Simulation summary

Compound	Space group	System	Theory	Remark	Result
reaction AlBrI(g) + e⁻ → AlI(g) + Br⁻(g)	-	-	CCSD(T)//ωB97X-D3(BJ)	not checked against measurements	thermochemical threshold Eth(0 K) -0.90 eV
the Σ17 (334)[1-10] symmetric tilt grain boundary in bcc Mo	-	-	GGA-PBEsol	not checked against measurements	separation work 4.83 J m⁻²
P_Se defect in a free-standing 2H-MoSe2 monolayer	-	-	r2SCAN+rVV10	the carrier is lower when delocalised; such values missed their lab check	(+/0) thermodynamic transition level above the valence band edge -0.41 eV; (+/0) thermodynamic transition level below the conduction band edge 1.98 eV; (+1/0) charge transition level relative to the vacuum level -5.99 eV
Cu at the coincidence interface of Al(111) with Al2-terminated α-Al2O3(0001)	-	1 solute per 0.83 nm², 3:1 surface unit cell match, twist angle 30°, Al2O3 strain 2.8% and 2.8%	GGA-PBEsol	not checked against measurements; an idealized interface, with no sites tried inside the Al2O3; the interface's composition is only metastable	segregation energy at the preferred site with respect to the substitutional position in bulk Al (negative = exothermic) -0.10 eV
an isolated pair of neutral Ag and Pb atoms	-	lowest electronic state found, classical scattering by the repulsive part of the potential, Pb striking Ag at rest, by laboratory energy	scalar-relativistic r2SCAN	not checked against measurements	nuclear stopping cross section at 292 eV 763 eV Å²; nuclear stopping cross section at 876 eV 1510 eV Å²; nuclear stopping cross section at 2921 eV 2900 eV Å²; nuclear stopping cross section at 8763 eV 4890 eV Å²
Si–Si oxidation in Si(SiH3)2F–SiH3 (Si cluster model) by CH3COOOH(aq)	-	1 M etchant, +3 explicit H2O, multi-step oxidation	ωB97M-V/SMD//B3LYP-D4	this method missed its lab check	ΔG(separated reactants → reactant complex) at 25 °C 22.5 kJ mol⁻¹; Gibbs free energy of the intermediate (adduct) relative to the separated reactants at 25 °C 45.3 kJ mol⁻¹; Gibbs free energy of TS2 (Si–O bond formation, Si–Si and O–O bond cleavage, 2 H transfers) relative to the separated reactants at 25 °C 79.2 kJ mol⁻¹; Gibbs free energy change from the separated reactants to the product complex at 25 °C -502.5 kJ mol⁻¹
interstitial molecular H2 in amorphous In-Ga-Zn-O with In:Ga:Zn of 1:1:4	-	mean over sites beside voids	HSE06 hybrid DFT	a learned potential made the glass; not checked against measurements	lowest elementary-step barrier from H2 to a metal-bound hydrogen atom and a hydroxyl group in the 0 charge state 0.40 eV; lowest barrier for an elementary H2 migration step at charge 0 0.87 eV
gas-phase reaction SiCl(CH3)3 → Si(CH2)(CH3)2 + HCl	-	-	rev-vdW-DF2//PBE0-D3(BJ)	not checked against measurements	ΔH_rxn at 298 K 306.9 kJ mol⁻¹
reaction GeH2(NH3)(g) + e⁻ → GeH2⁻(g) + NH3(g)	-	-	ωB97M-V//ωB97X-D3(BJ)	not checked against measurements	thermochemical threshold Eth(0 K) -0.13 eV
Ta	Im-3m	fully relaxed (110)[1-10] shear deformation	r2SCAN meta-GGA	-	strain normal to the shear plane at 1.4% shear strain 0.0 %; strain normal to the shear plane at 3.5% shear strain 0.0 %; strain normal to the shear plane at 7% shear strain 0.1 %; strain normal to the shear plane at 8.8% shear strain 0.1 %; strain normal to the shear plane at 9.6% shear strain 0.1 %; strain normal to the shear plane at 10.5% shear strain 0.0 %
amorphous Ta2O5 with 4.7 OH per nm²	-	H2 adsorbed on a full inhibitor layer of acetic acid (bound by AcOH + OH* → C2H3O2* + H2O; 3.9 per nm²), 1.27 nm² cell, gas at 10 Pa	transition-state theory on optB88-vdW//r2SCAN+rVV10	r2SCAN+rVV10 missed its lab check on layers' densities and losses; one patch of a glass that a learned potential made; the reference surface relaxed to a lower form; the slab has a lower form	base-10 logarithm of the equilibrium fractional coverage of the intact adsorbate at 250 °C, without reactions -7.3
hydrogen interstitial (H_i) in amorphous Ga-Zn oxide with Ga:Zn = 1:1	-	sample-averaged value	HSE06 (relaxed in HSE06)	a learned potential made the glass; the activation energy is too high, to judge by measurements	effective long-range hopping barrier with the deepest site as energy zero, charge +1 1.30 eV
an isolated pair of neutral N and Cs atoms	-	lowest electronic state found, head-on collision, by centre-of-mass energy	scalar-relativistic MP2	not checked against measurements	apsis of the collision at 1 eV 1.780 Å; apsis of the collision at 3 eV 1.585 Å; apsis of the collision at 10 eV 1.375 Å; apsis of the collision at 30 eV 1.168 Å; apsis of the collision at 100 eV 0.924 Å; apsis of the collision at 300 eV 0.684 Å
monoclinic ZrO2	P21/c	O monovacancy paired with an interstitial H atom, most stable geometry for each charge state	r2SCAN meta-GGA	the supercell may bias an open shell's anisotropy; not checked against measurements	dE_f/dε_∥ ((001) biaxial strain, tension positive, charge state -2, EF = E_VBM) -148 meV/%; strain sensitivity of the charged-state formation energy at the VBM, q = -2, uniaxial tensile stress along [100], signed per unit tensile strain -112 meV/%
(101)-oriented α-cristobalite SiO2 with a single-silanol surface concentration of 4.9 × 10¹⁴ cm⁻²	-	surface O atom (bonded to Si, and to Hf of the adsorbate; 0.3 Å below the adsorbate-free surface's top heavy atom) beside the adsorbed product of the step O-Hf(OMe)3* → O-HfH(OMe)2* + H2C=O (earlier: Hf(OMe)4 monomer binds at O-H and loses OMe as MeOH), 0.61 nm⁻² coverage	PBEsol ΔSCF on r2SCAN+rVV10 geometries	its lab check passed, but had no case like this; the product may have lower forms	O 1s binding energy (referenced to the vacuum level of the adsorbate-free surface, calibrated to one measured line) 537.19 eV; O 1s binding energy shift relative to the substrate peak -0.75 eV
a 2-atom Pt cluster on monolayer MoS2	-	lowest form found, unreacted with the surface	rev-vdW-DF2	the same calculation in r2SCAN+rVV10 missed its lab check; the program warned about an electronic state	per-atom atomisation energy of the adsorbed cluster into gas-phase atoms, leaving the clean slab 3.23 eV
Ir(111) slab with a p(2×2) array of O adatoms in threefold fcc positions (¼ monolayer)	-	surface Ir atom (bonded to O and 9 Ir, and to Hf of the adsorbate; 1.3 Å below the adsorbate-free surface's top heavy atom) beside reacted HfI4 (split into HfI3 (on Ir and O) and I (on Ir)), 0.98 nm⁻² coverage	r2SCAN+rVV10	other products may be lower	internuclear distance of the iridium-oxygen bond 2.09 Å; minimum bond distance r_min(Ir–Ir) 2.63 Å; longest Ir–Ir bond length 2.76 Å; r(Ir_surf–Hf_ads) 2.75 Å
monoclinic (P21/c) HfO2 where Al occupies 3.12% of the cation sites and F occupies 1.56% of the anion sites	-	fully relaxed Hf31AlO63F supercell, one special quasi-random structure	r2SCAN meta-GGA	-	direction-averaged clamped-strain static permittivity 17.4; lowest principal clamped static permittivity ε^S 14.5; intermediate principal static dielectric constant (strain-clamped) 18.3; maximum principal value of the clamped static dielectric tensor (constant strain) 19.6
gaseous Y(MeCp)	-	name: (methylcyclopentadienyl)yttrium	PBE0-D3(BJ)//ωB97X-D3(BJ)	not checked against measurements; a ground state's spin is unsure	vertical IP 5.29 eV; adiabatic ionization potential 5.22 eV; E(neutral) − E(anion) with both at the neutral equilibrium geometry 0.52 eV; adiabatic EA 0.59 eV
SiO2 on biaxially strained Si0.75Ge0.25(001) (in-plane lattice constant of Si)	-	Si dangling bond (backed by two Si and one Ge, a model of the Pb1 centre) near the interface, 1.0 Å into the Si0.75Ge0.25 from interface 1, total charge 0, reaction: Si-H + HF → Si-F + H2	r2SCAN+rVV10	one path at one site in one model; the reactants have a lower arrangement; the products have a lower arrangement; not checked against measurements	energy change of the reaction (products minus reactants) 0.02 eV
elementary step CH2CN* + O* → CHCN* + OH* on W(110)	-	-	r2SCAN+rVV10//rev-vdW-DF2	the same calculation in rev-vdW-DF2 missed its lab check	reaction barrier referenced to the separately adsorbed reactants 1.82 eV
elementary step NH3* → NH2* + H* on the N-terminated (10-11) surface of ε-phase TaN	-	-	rev-vdW-DF2	not checked against measurements	energy change of the surface reaction, each species adsorbed on its own -1.23 eV
Ge substituting for one Mo atom at a depth of 0.6 Å in Si-terminated Mo3Si(110)	-	-	rev-vdW-DF2	this method missed its lab check on pure metals	substitutional formation energy E_form (Ge supplied by solid germanium, Mo removed to solid molybdenum) 0.94 eV; energy of segregation from the corresponding site 4.1 Å deep to this site (negative if favorable) -0.74 eV
HCOOH(ad) → CHOH(ad) + O(ad) on EtCp/Ru(0001) (EtCp precoverage 1.3 × 10¹⁴ cm⁻²)	-	slab cell with a surface area of 1.59 nm²	optB88-vdW//rev-vdW-DF2	not checked against measurements; an adsorbed state may be short-lived	energy change of the surface reaction, each species adsorbed on its own -0.55 eV